First-principles data

Within RPBE//rev-vdW-DF2, the reaction Rh(MeCp)(chd)* + O* → Rh(cyclo[CH2CHCHCHCHCH])(MeCp)* + OH* on Rh(100) (chd: 1,3-cyclohexadiene) (remark: an adsorbed state has a lower form, perhaps behind a barrier; a lower minimum lies just before the saddle) is found to have an energy barrier measured from the isolated adsorbed reactants of 0.11 eV.
Within r²SCAN with semicore states, an O atom (bonded to 2 Ga and 1 Zn at 1.84 to 1.97 Å) in amorphous Ga-Zn-O with Ga:Zn = 2:1 (undefected host, quenched structure no. 5) (remark: such values missed their lab check; a learned potential made the glass) is found to have a C_Q(¹⁷O) of 5.38 MHz.
Within HSE06 on r²SCAN geometries, a Zn atom (bonded to 4 O; 3.39 Å from the defect) at interstitial H (charge -1; as a hydroxyl; nearest metals Zn at 2.5 Å, Zn at 2.5 Å, Zn at 2.6 Å, Zn at 2.6 Å and Zn at 2.9 Å) in amorphous Ga-Zn-O with Ga:Zn = 1:5 (remark: such values missed their lab check; a learned potential made the glass; it may ionize in a larger cell; metals trap two of the electrons, and in HSE06 such forms are almost never as stable as charge +1; includes a lasting rearrangement of the glass) is found to have an electric quadrupole interaction constant C_Q(⁶⁷Zn) of 19.0 MHz.
A Ti atom (in C11H18OTi; bonded to O and 5 C, and to 2 O of the surface) of the adsorbed product of the step O-H* + O-Ti(C5Me5)(OMe)2* → (O)2Ti(C5Me5)(OMe)* + MeOH (earlier: Ti(C5Me5)(OMe)3 binds at O-H and loses OMe as MeOH) on surface-hydroxylated anatase TiO₂(001) (4.7 OH_t/nm²) (surface concentration Γ = 0.78 nm⁻²) was studied in HSE06 ΔSCF on r²SCAN+rVV10 geometries (remark: its lab check passed, but had no case like this; the real surface's full reconstruction is left out; its calibration, in a metal, may not carry over; the product may have lower forms; less sure for a transition metal in a compound), where its EB(Ti 2p3/2) (adsorbate-free surface E_vac = 0, calibrated to one experimental line) equals 462.22 eV.
Within PBE0-D3(BJ) on r²SCAN+rVV10 geometries, the reaction Si-C + H2S → Si-SH + H-C of one molecule with one Si-C bond in organosilicate glass (SiCOH) with 25% of its bridges as Si-CH₂-Si (Si₃₂C₁₆O₄₈H₃₂ model) (for one representative 1.84 Å Si–C bond, attacked Si coordinated by 3 O and 1 C, leaving C by 2 H and 2 Si, at 110°, 110° and 110° to the breaking bond) (remark: the same calculation in r2SCAN+rVV10 missed its lab check on reaction energies; the glass is a bond-switching model) is found to have an energy of the product minus that of the free molecule plus the empty glass of 0.69 eV.
The In_{Hf}-Ti_{Hf} associate in monoclinic HfO₂ (charge 0, spin 1/2, about C1 symmetry, nucleus: O with 3 Hf at 2.14 to 2.22 Å and 1 Ti at 2.27 Å, 2.85 Å from the atom with the most spin) was studied in PBEsol on HSE06 geometries (remark: a lower, rearranged state exists), where its isotropic ¹⁷O HFCC equals -1.02 MHz, its A_dip(¹⁷O) (A∥ = A_iso + 2A_dip) equals -2.94 MHz, its ¹⁷O CQ equals -1.45 MHz and its Voronoi atomic spin population ρ equals 0.017 electrons.
An O atom (neighbours Ga at 1.85 Å (which has 4 O), Ga at 1.90 Å (3 O), In at 2.16 Å (5 O); 2.93 Å from the defect) at an O vacancy (charge 0; the missing O was bonded to 1 In, 1 Ga and 1 Zn; nearest metals Ga at 1.6 Å, Zn at 1.6 Å, In at 1.9 Å, Ga at 3.5 Å and Ga at 3.6 Å) in amorphous phase of InGaZnO₄ (3 K/ps quench) (smeared by 1 eV, energy axis anchored to the peak position measured for ZnO) was studied in r²SCAN with half a core hole (remark: not checked against measurements; a learned potential made the glass), where its O K-edge absorption cross section at the 1st of 3 peaks equals 1.12 Mb, its O K-edge absorption cross section at the 2nd of 3 peaks equals 0.99 Mb and its O K-edge absorption cross section at the 3rd of 3 peaks equals 0.68 Mb.
Within r²SCAN ΔSCF on r²SCAN+rVV10 geometries, a C atom (in C6H18N3Ti; bonded to 3 H and N; one of 6 alike) of the adsorbed product of the step Ti(NMe2)4 → Ti(NMe2)3* + NMe2* on adsorbate-free W(110) (surface concentration Γ = 0.88 nm⁻²) (remark: not checked against measurements; the product may have lower forms) is found to have a core-level C 1s binding-energy shift (relative to C bonded to 3 H and N in gaseous Ti(NMe2)4, a mean over 8 such atoms, after adding the adsorbate-free surface's work function) of -0.64 eV, an initial-state part of the C 1s shift (relative to C bonded to 3 H and N in gaseous Ti(NMe2)4, a mean over 8 such atoms, after adding the adsorbate-free surface's work function) of 1.55 eV and a final-state (screening) part of the C 1s shift (relative to C bonded to 3 H and N in gaseous Ti(NMe2)4, a mean over 8 such atoms, after adding the adsorbate-free surface's work function) of -2.19 eV.
Within DFT-PBEsol, the band of the rock of CH3 bonded to C (mixed with the C-C stretch of CH3 bonded to C; rock of CH3 bonded to N; the lower in wavenumber of 2 such; 3 modes per cell) at the reacting site after the step Hf(NEtMe)4 → Hf(NEtMe)3* + NEtMe* on bare buckled-dimer Si(100)-p(2×2) surface (slab model with a cell area of 1.2 nm²) (remark: not checked against measurements; the product may have lower forms; rough, from few k-points) is found to have a sum of the two in-plane components of the infrared intensity per cell of 22 km/mol.
a coherent periodic TiO₂/SiO₂ multilayer in the anatase structure with (001)-oriented layers (C2/c phase, 2/1 cation-layer periodicity, no external stress) was studied in DD-PBE0 on r²SCAN+rVV10 geometries (remark: not checked against measurements), where its theoretical band gap Eg equals 3.80 eV.
Within r²SCAN+rVV10 on rescaled rev-vdW-DF2 geometries, inward diffusion of O at the Al-terminated NiAl(100) surface (the most weakly bound atom of an adsorbed layer of 10.6 O atoms/nm² (7 per cell), with the others left on the surface, from its most stable site on the surface to that up to 2.15 Å deep) (remark: not checked against measurements; the layer reconstructs the surface, and other reconstructions may be lower; metastable, as a structure with a displaced host atom lies lower; a whole plane shifted sideways, so it may depend on the slab's size; the saddle leads to a state with a displaced host atom) is found to have an overall electronic energy barrier (w/o ZPVE) of 1.55 eV.
Within ωB97M-V//ωB97X-D3(BJ), gaseous Mo(vtms)(CO)5 (name: pentacarbonyl(vinyltrimethylsilane)molybdenum) is found to have an E(cation, optimized) − E(cation, neutral geometry) of -0.33 eV.
Within RPBE on rescaled r²SCAN geometries, a suspended (101)-oriented film, 2 nm in thickness, of Al₃Zr (space group I4/mmm) (D0_23 structure, 41-layer slab, both surfaces Al-terminated, cut plane 0.49 Å above the next Al layer) (remark: this method missed its lab check on elements' work functions) is found to have a workfunction ϕ of 4.51 eV.
the reaction SiI2OC(CH3)(CHC(CH3)(O))* → SiIOC(CH3)(CHC(CH3)(O))* + I* on Co/Si-terminated CoSi2(110) was studied in harmonic transition-state theory on optB88-vdW//rev-vdW-DF2 (remark: the same calculation in rev-vdW-DF2 missed its lab check on barriers), where its log10 of the forward rate constant in s⁻¹ at 200 °C equals 11.7, its log10 of the forward rate constant in s⁻¹ at 300 °C equals 11.8, its log10 of the forward rate constant in s⁻¹ at 400 °C equals 11.9 and its log10 of the reverse rate constant in s⁻¹ at 300 °C, per site at unit coverages equals 10.1.
a zero-bias MIM junction of FE HfO₂(111) (Pca2_1) with Ru(0001) on both sides (6 cation planes thick, hcp Ru strained to fit the film, abrupt single-domain model, polarization counted from cubic fluorite, polarized from bottom to top, with one O vacancy just under cation plane 2 from the bottom (by its place in the cubic fluorite), on a site that is threefold in the bulk, one per 45 Å², neutral cell, planes counted from the interface that the polarization points away from) was studied in r²SCAN+rVV10 (remark: not checked against measurements; the defect may be spread over several sites), where its PDOS of cation plane 1 at the Fermi level equals 0.17 per eV per cation, its PDOS of cation plane 2 at the Fermi level equals 0.0074 per eV per cation, its PDOS of cation plane 3 at the Fermi level equals 0.00028 per eV per cation, its PDOS of cation plane 4 at the Fermi level equals 0.00037 per eV per cation, its PDOS of cation plane 5 at the Fermi level equals 0.0068 per eV per cation and its PDOS of cation plane 6 at the Fermi level equals 0.14 per eV per cation.
Hf on Al's site next to Zr on Al's site in wurtzite AlN (space group P63mc) (charge +1, spin 1/2, about C1 symmetry, nucleus: Al with 4 N at 1.88 to 1.90 Å, 5.43 Å from the atom with the most spin, mean of 2 alike) was studied in DFT-HSE06 (remark: the isotropic part lacks core polarization), where its isotropic hyperfine parameter a for ²⁷Al equals 13.0 MHz and its ²⁷Al dipolar hyperfine coupling b (A∥ = a_iso + 2b) equals 0.72 MHz.
Within HSE06 on r²SCAN geometries, BAs (space group F-43m) ([11-2] shear on (111) at fixed hydrostatic p = 4 GPa, other σij relaxed, σ and ε taken with respect to the unsheared state at p) (remark: on a coarse k-mesh that may miss the band edges) is found to have an energy gap Eg at the strain of maximum r2SCAN stress of 0.00 eV.
A Cl atom (in Cl2H2O2V; bonded to V; accepting an H bond from O) of the adsorbed product of the step O-VOCl2* + H2O → O-VCl2(OH)2* (earlier: VOCl3 binds at O-H and loses Cl as HCl) on α-cristobalite SiO₂(101) surface with 4.9 single silanol groups per nm² (surface concentration Γ = 0.61 nm⁻²) was studied in HSE06 ΔSCF on r²SCAN+rVV10 geometries (remark: not checked against measurements; the product may have lower forms), where its Cl 2p3/2 core-electron binding energy shift (ΔCEBE) relative to Cl bound to V in an isolated VOCl₃ molecule equals -2.04 eV.
Within HSE06 + a hydrogenic model with r²SCAN's band mass, Sn on Bi's site in BiSbTe3 (space group P2/m) (an ordered alloy) (remark: an unsure finite-size correction; spin-orbit coupling matters here, and is left out; this method missed its lab check) is found to have a trap level Et − Ev (0/-) of 0.00 eV and a trap depth Ec − Et (0/-) of 0.63 eV.
Within PW6B95-D3(BJ)//ωB97X-D3(BJ), the product complex of the gas-phase silylation MoOF4 + SiH2Cl2 → MoO(SiHCl2)F3 + HF (singlet) (remark: not checked against measurements) is found to have an enthalpy minus the summed enthalpies of the isolated reactants, all at 298 K of 61.7 kJ/mol.
Within PBE0-D3(BJ)//ωB97X-D3(BJ), gaseous V(NtBu)H3 (name: (tert-butylimido)trihydridovanadium) (remark: not checked against measurements; the double hybrid and the other functionals disagree) is found to have a vertical ionization potential of 9.83 eV.
Within DFT-r2SCAN, interstitial H near the interface of SiO₂ with GaN of either polarity (1.6 Å into the amorphous SiO2 from interface 1, the Ga face, (0001), of GaN against SiO2, bonded to 1 O at charge +1, bonded to 1 Ga at charge -1) (remark: one site in one model; the same calculation in HSE06 missed its lab check) is found to have a (+1/-1) charge transition level above the VBM of GaN of 1.81 eV.
Within r²SCAN+rVV10//rev-vdW-DF2, decomposition of adsorbed SiCl₂N(CH₃)₂ to adsorbed N(CH₃)₂ and adsorbed SiCl₂ on Si/Ti-terminated Ti₅Si₃(0001) (remark: not checked against measurements; run without spin, with rev-vdW-DF2's change with spin added; the program warned about an electronic state) is found to have a ΔE_rxn (species adsorbed separately) of -0.19 eV.
SiHCl₃ adsorbed on the clean Ti(0001) surface (molecular adsorbate, areal density 0.84 nm⁻²) was studied in r²SCAN+rVV10 (remark: the slab's magnetism is unchecked; the slab's magnetism is probably much exaggerated; at best metastable, as a reacted form is lower in r2SCAN+rVV10), where its deformation energy of the surface equals 0.04 eV, its adsorbate distortion energy equals 0.01 eV, its E_int between the deformed adsorbate and surface equals -0.53 eV, its nonlocal dispersion component of E_ads equals -0.37 eV, its change in zero-point energy upon adsorption equals 0.00 eV and its highest normal-mode wavenumber of the adsorbate in the harmonic approximation equals 2290 cm⁻¹.
Within ωB97M-V//r²SCAN+rVV10, the etch reaction CdF2(s) + 2 HI(g) → CdI2(g) + 2 HF(g) of CdF₂ (bulk) (space group Fm-3m) (remark: only r2SCAN+rVV10 has a lab check's verdict) is found to have an energy of the overall reaction per atom removed of 0.63 eV.
A Zr atom (bonded to 2 F at 2.04 to 2.15 Å and 5 O at 2.04 to 2.16 Å; bonded to the added F; 1.6 Å into the orthorhombic Hf0.5Zr0.5O2 from the interface) at an O vacancy with added 2 F (charge 0; 0.7 Å into the orthorhombic Hf0.5Zr0.5O2 from the interface) in a stack of layer of (100)-oriented o-Hf₀.₅Zr₀.₅O₂ with an amorphous SiO₂ underlayer was studied in PBEsol ΔSCF on HSE06 geometries (remark: atoms' shifts narrowly missed their lab check; one small model of the interface; the alloy is an ordered stand-in), where its ΔEB(Zr 3d) relative to the mean defect-free o-Hf₀.₅Zr₀.₅O₂ line equals 0.22 eV, its initial-state term of the Zr 3d binding-energy shift relative to the average line in the orthorhombic Hf₀.₅Zr₀.₅O₂ without the defect equals 0.02 eV and its final-state term of ΔEB(Zr 3d) relative to the mean EB inside defect-free orthorhombic Hf₀.₅Zr₀.₅O₂ equals 0.20 eV.
Cleavage on the (110) plane of BaTiO3 (space group P4mm) (tetragonal perovskite structure, a cut that shares one atomic plane's atoms between the two sides, with O outermost on both sides) was studied in DFT-r2SCAN (remark: in r2SCAN the structure is unstable, or nearly so, even before it's strained; this cut was chosen for its relaxed work, and a flat one may break fewer bonds; on a k-mesh that may miss the band edges), where its theoretical Eg with the two halves rigidly pulled apart by 0.15 Å equals 2.15 eV, its theoretical Eg with the two halves rigidly pulled apart by 0.3 Å equals 1.91 eV, its theoretical Eg with the two halves rigidly pulled apart by 0.45 Å equals 1.74 eV, its theoretical Eg with the two halves rigidly pulled apart by 0.55 Å equals 1.67 eV, its theoretical Eg with the two halves rigidly pulled apart by 0.6 Å equals 1.64 eV and its theoretical Eg with the two halves rigidly pulled apart by 0.8 Å equals 1.60 eV.
Within HSE06 on r²SCAN geometries, H_N at an a-type edge threading dislocation in GaN (space group P6₃mc) (Burgers vector 1/3⟨11-20⟩, line along [0001], glide plane (1-100), core structure: 8 ring, one defect per 10.4 Å of line) (remark: the same calculation in r2SCAN missed its lab check in Si; the clean core has a lower form, which was corrected for; the core shifts or is rebuilt, so it depends on the defects' spacing) is found to have a defect–dislocation binding energy at midgap EF, q = 0 at the core and q = +2 in the bulk, positive for attraction of 3.17 eV, a defect–dislocation binding energy for q = +2, positive for attraction of 2.68 eV and a defect–dislocation binding energy for q = 0, positive for attraction of 4.51 eV.
Re3 adsorbed on clean wurtzite ZnO(10-10) (lowest total energy among the structures sampled, no cluster-surface reaction) was studied in rev-vdW-DF2 (remark: the same calculation in r2SCAN+rVV10 missed its lab check; rests on an intact structure that is metastable against reacting with the surface), where its average adatom–adatom binding energy per atom of the cluster, isolated-adatom reference (positive = attractive) equals 2.69 eV, its binding energy of one atom to the rest of the adsorbed cluster, relative to an isolated adatom (positive if bound) equals 3.51 eV, its formation energy per atom relative to the bulk metal equals 3.51 eV and its binding energy per atom relative to free atoms (positive = bound) equals 4.57 eV.
Within rev-vdW-DF2 with spin-orbit coupling, a parallel-aligned van der Waals bilayer of MoSi₂N₄ with an AbBcBbA bottom layer and a BcCaCcB top layer (with -2% biaxial strain applied, stacking notation starts at the bottom, capitals mark anions) (remark: not checked against measurements) is found to have a valence band maximum at the Γ point with respect to the top-surface vacuum level of -5.718 eV, a VBM weight on layer 1 from the bottom of 86 %, a VBM weight on layer 2 from the bottom of 14 %, an energy of the conduction band bottom at K with the top-side vacuum level set to zero of -3.601 eV, a projected weight of the lowest-energy conduction band state on layer 1 from the bottom of 0.00 % and a projected weight of the lowest-energy conduction band state on layer 2 from the bottom of 100 %.
Within optB88-vdW on rev-vdW-DF2 geometries, an ordered monolayer of the carboxylic acid C9H18O2 (R-COOH → RCOO* + ½ H2, R = octyl) on bare Pt(111) (5 molecules per nm², 1 per cell) (remark: not checked against measurements) is found to have a monolayer formation energy per molecule from the uncoated substrate and the vapor (negative values favorable) of -1.17 eV.
zinc blende ZnO doped with 4.17% Co on the cation sites (zero external stress, random alloy modelled by one Zn₄₆Co₂O₄₈ SQS) was studied in r²SCAN+rVV10, where its effective number of nearest neighbors of Zn equals 4.0, its average first-shell bond length of Zn equals 1.965 Å, its effective number of nearest neighbors of Co equals 4.0, its average first-shell bond length of Co equals 1.967 Å, its effective number of nearest neighbors of O equals 4.0 and its average first-shell bond length of O equals 1.965 Å.